When the reaction Ru(acac)2(CO)2 → Ru(acac)(CO)2* + acac* (Ru(acac)2(CO)2 = bis(acetylacetonato)dicarbonylruthenium) on bare Ru(0001) (1.57 nm² cell, gas at 10 Pa) is calculated with transition-state theory on rev-vdW-DF2//r2SCAN+rVV10 (remark: this method missed its lab check on sticking probabilities; a higher saddle may lie on the way; crowded by its periodic images; the adsorbed molecule has a nearly broken bond; the product can fall back, so it assumes a further step that takes 1 s; with estimated vibrations), the log10 of the net rate per site in s⁻¹, ignoring competing reactions (150 °C) is 2.1, the log10 of the net rate per site in s⁻¹, ignoring competing reactions (250 °C) is 2.0, the log10 of the net rate per site in s⁻¹, ignoring competing reactions (350 °C) is 1.9 and the log10 of the net rate per site in s⁻¹, ignoring competing reactions (450 °C) is 1.8.
When the reaction O-H* + HfCp(OMe)3 → O-Hf(C5H5)(OMe)2* + MeOH (HfCp(OMe)3 = (cyclopentadienyl)trimethoxohafnium) on Cu2O(100) with 5.6 bridging OH per 100 Å² (model for the native oxide on copper) (1.43 nm² supercell, gas pressure 10 Pa) is calculated with transition-state theory on HSE06-D3(BJ)//r2SCAN+rVV10 (remark: r2SCAN+rVV10 missed its lab check on sticking probabilities), the log10 of the net rate per site in s⁻¹, ignoring competing reactions (150 °C) is 4.1, the log10 of the net rate per site in s⁻¹, ignoring competing reactions (250 °C) is 4.1, the log10 of the net rate per site in s⁻¹, ignoring competing reactions (350 °C) is 4.0 and the log10 of the net rate per site in s⁻¹, ignoring competing reactions (450 °C) is 3.5.
We ran transition-state theory on ωB97M-V//r2SCAN+rVV10 on the reaction OH* + Si(nBu)(OH)3 → C4H11O3Si* + H2O (Si(nBu)(OH)3 = butyltrihydroxysilane) on amorphous HfO2 surface bearing 6.7 OH groups per nm² (1.19 nm² supercell, gas pressure 10 Pa) (remark: r2SCAN+rVV10 missed its lab check on sticking probabilities; a lower path may exist; one patch of a glass that a learned potential made; with estimated vibrations) and found that its log10 of the net rate per site in s⁻¹, ignoring competing reactions (150 °C) is 4.3, its log10 of the net rate per site in s⁻¹, ignoring competing reactions (250 °C) is 4.3, its log10 of the net rate per site in s⁻¹, ignoring competing reactions (350 °C) is 4.3 and its log10 of the net rate per site in s⁻¹, ignoring competing reactions (450 °C) is 4.2.
When the reaction MoOCl4 → MoOCl3* + Cl* at a full inhibitor layer of butanal (bound by butanal → C4H7O* + ½ H2; 5.6 per nm²), less one molecule per cell, on bare TiN(100) (1.78 nm² cell, gas at 10 Pa) is calculated with transition-state theory on rev-vdW-DF2//r2SCAN+rVV10 (remark: not checked against measurements; from a constrained structure, not a true saddle; its electronic state is in doubt; other bonds change too; the adsorbed precursor is ionized, so this holds only at about one per cell; with estimated vibrations), the log10 of the net rate per site in s⁻¹, ignoring competing reactions (250 °C) is 4.2, the log10 of the net rate per site in s⁻¹, ignoring competing reactions (400 °C) is 2.7 and the log10 of the net rate per site in s⁻¹, ignoring competing reactions (550 °C) is -0.4.
When the reaction N-H* + MoO2Cl2 → N-MoO2Cl* + HCl at a full inhibitor layer of 1,2-ethanedithiol (bound by ethanedithiol + NH2* → C2H5S2* + NH3; 3.4 per nm²) on amorphous Si3N4 with 4.3 NH2 and 4.3 NH per 100 Å² of surface (1.16 nm² supercell, gas pressure 10 Pa) is calculated with transition-state theory on r2SCAN+rVV10 (remark: not checked against measurements; its edge-sharing tetrahedra may be unusually reactive; one patch of a glass that a learned potential made; the reference layer relaxed to a lower form; the slab has a lower form; with estimated vibrations), the log10 of the net rate per site in s⁻¹, ignoring competing reactions (250 °C) is -7.5, the log10 of the net rate per site in s⁻¹, ignoring competing reactions (400 °C) is -6.0 and the log10 of the net rate per site in s⁻¹, ignoring competing reactions (550 °C) is -5.0.
We ran transition-state theory on optB88-vdW//r2SCAN+rVV10 on the reaction HfI4 → HfI3* + I* at a full inhibitor layer of (dimethylamino)trimethylsilane (bound by SiMe3(NMe2) → SiC5H14N* + ½ H2; 2.0 per nm²) on bare W(110) (1.48 nm² cell, gas at 10 Pa) (remark: not checked against measurements; from a constrained structure, not a true saddle; the inhibitors move aside, over an unknown barrier; the rate leaves out the wait in a deeper state, so may be far too fast; the top may be a constrained point on the way into the layer; with estimated vibrations) and found that its log10 of the net rate per site in s⁻¹, ignoring competing reactions (150 °C) is 1.8, its log10 of the net rate per site in s⁻¹, ignoring competing reactions (250 °C) is -1.3 and its log10 of the net rate per site in s⁻¹, ignoring competing reactions (350 °C) is -3.3.
When the reaction MoOF5* + H2 → MoHOF4* + HF on amorphous Al2O3 with 7.2 OH per nm², carrying the product of MoF6 → MoF5* + F* (with one of the surface's O pulled off it and onto the Mo in the product's settled form, so that the unit has no bond to the surface) (1.11 nm² supercell, gas pressure 10 Pa) is calculated with transition-state theory on rev-vdW-DF2//r2SCAN+rVV10 (remark: not checked against measurements; one patch of a glass that a learned potential made; the precursor's own reaction is doubtful; the slab has a lower form), the log10 of the net rate per site in s⁻¹, ignoring competing reactions (150 °C) is -16.8, the log10 of the net rate per site in s⁻¹, ignoring competing reactions (250 °C) is -13.1, the log10 of the net rate per site in s⁻¹, ignoring competing reactions (350 °C) is -10.6 and the log10 of the net rate per site in s⁻¹, ignoring competing reactions (450 °C) is -8.8.
We ran transition-state theory on optB88-vdW//r2SCAN+rVV10 on the reaction O-H* + HfCl4 → O-HfCl3* + HCl at a full inhibitor layer of butanethiol (bound by BuSH + OH* → C4H9S* + H2O; 3.1 per nm²) on amorphous Ta2O5 with 4.7 OH per nm² (1.27 nm² cell, gas at 10 Pa) (remark: not checked against measurements; an unconfirmed saddle; one patch of a glass that a learned potential made; the slab has a lower form; with estimated vibrations) and found that its log10 of the net rate per site in s⁻¹, ignoring competing reactions (150 °C) is 3.9, its log10 of the net rate per site in s⁻¹, ignoring competing reactions (250 °C) is 4.1 and its log10 of the net rate per site in s⁻¹, ignoring competing reactions (350 °C) is 4.0.
When the reaction BuSH → SBu* + H* (by S-H scission, opening one of the surface's Si-Si bonds; BuSH = butanethiol) on Si(100)(2×1) saturated with one OH/H pair per dimer (all OH on one side of the row) (1.18 nm² supercell, gas pressure 10 Pa) is calculated with transition-state theory on HSE06-D3(BJ)//r2SCAN+rVV10 (remark: r2SCAN+rVV10 missed its lab check on sticking probabilities; the product can fall back, so it assumes a further step that takes 1 s; with estimated vibrations), the log10 of the net rate per site in s⁻¹, ignoring competing reactions (150 °C) is -13.1, the log10 of the net rate per site in s⁻¹, ignoring competing reactions (250 °C) is -11.3, the log10 of the net rate per site in s⁻¹, ignoring competing reactions (350 °C) is -11.7 and the log10 of the net rate per site in s⁻¹, ignoring competing reactions (450 °C) is -12.1.
When the reaction NH2* + BuSH → SBu* + NH3 (BuSH = butanethiol) on amorphous Si2N2O with 1.7 NH2, 3.4 OH and 3.4 NH per nm² (1.18 nm² cell, gas at 10 Pa) is calculated with transition-state theory on rev-vdW-DF2//r2SCAN+rVV10 (remark: this method missed its lab check on sticking probabilities; its edge-sharing tetrahedra may be unusually reactive; one patch of a glass that a learned potential made; the slab has a lower form), the log10 of the net rate per site in s⁻¹, ignoring competing reactions (150 °C) is -8.5, the log10 of the net rate per site in s⁻¹, ignoring competing reactions (250 °C) is -7.1, the log10 of the net rate per site in s⁻¹, ignoring competing reactions (350 °C) is -6.2 and the log10 of the net rate per site in s⁻¹, ignoring competing reactions (450 °C) is -5.5.
When the reaction O-H* + MoCl5 → O-MoCl4* + HCl at a full inhibitor layer of aniline (bound by aniline + OH* → C6H6N* + H2O; 2.7 per nm²), less one molecule per cell, on amorphous TiO2 surface bearing 4.1 OH groups per nm² (1.46 nm² supercell, gas pressure 10 Pa) is calculated with transition-state theory on r2SCAN+rVV10 (remark: not checked against measurements; from a constrained structure, not a true saddle; one patch of a glass that a learned potential made; the products lie above the transition state; with estimated vibrations), the log10 of the net rate per site in s⁻¹, ignoring competing reactions (250 °C) is 4.1, the log10 of the net rate per site in s⁻¹, ignoring competing reactions (400 °C) is 4.1 and the log10 of the net rate per site in s⁻¹, ignoring competing reactions (550 °C) is 4.0.
When the reaction [C2HN3]H* + RuO4 → [C2HN3]ORuO2(OH)* at a full inhibitor layer of 1,2,4-triazole (bound by triazole + OH* → C2H2N3* + H2O; 3.4 per nm²) on amorphous SiO2 with 4.1 OH per nm² (1.45 nm² cell, gas at 10 Pa) is calculated with transition-state theory on optB88-vdW//r2SCAN+rVV10 (remark: not checked against measurements; one patch of a glass that a learned potential made; the slab has a lower form; with estimated vibrations), the log10 of the net rate per site in s⁻¹, ignoring competing reactions (150 °C) is -6.8, the log10 of the net rate per site in s⁻¹, ignoring competing reactions (250 °C) is -5.4 and the log10 of the net rate per site in s⁻¹, ignoring competing reactions (350 °C) is -4.5.